First-principles data

According to a collision-limit estimate on r2SCAN-D4//PBE0-D3(BJ), the gas-phase reaction Ag(MeCp) → Ag + MeCp (remark: not checked against measurements) has a log10 of an upper bound on the high-pressure rate constant in s⁻¹ (200 °C) of 1.2, a log10 of an upper bound on the high-pressure rate constant in s⁻¹ (300 °C) of 3.8 and a log10 of an upper bound on the high-pressure rate constant in s⁻¹ (400 °C) of 5.7.

At the r2SCAN+rVV10 level, initially bare Cu(100), after adsorbing 7.9 Cl per nm² (1.01 nm² cell) shows a mean Bader charge before the modification (surface Cu bonded to 2 Cl of the added atoms) of -0.02 e, a mean Bader charge after the modification (surface Cu bonded to 2 Cl of the added atoms) of 0.26 e, a mean length of the intact back bonds to Cu before the modification (surface Cu bonded to 2 Cl of the added atoms) of 2.499 Å and a mean length of the intact back bonds to Cu after the modification (surface Cu bonded to 2 Cl of the added atoms) of 2.520 Å.

At the r2SCAN ΔSCF on HSE06 geometries level, an O atom (bonded to 2 Si at 1.63 to 1.65 Å with an angle of 132°; 3.4 Å from the defect's centre; 1.7 Å into the amorphous SiO2 from the interface) at an O vacancy (charge 0; 0.3 Å into the Si from the interface) in a stack of SiO2 on Si(001) under 1.5% biaxial tension (remark: atoms' shifts narrowly missed their lab check; one small model of the interface) shows a core-level O 1s binding-energy shift (relative to the same atom without the defect) of 0.03 eV.

According to optB88-vdW//r2SCAN+rVV10, Mo(CO)6 adsorbed on a full inhibitor layer of methanesulfonic acid (bound by MeSO3H + OH* → CH3SO3* + H2O; 3.4 per nm²), less one molecule per cell, on amorphous SiO2 with 4.1 OH per nm² (1.45 nm² cell) (remark: not checked against measurements; one patch of a glass that a learned potential made; the slab has a lower form) has a molecular adsorption energy (negative if bound) of -1.11 eV.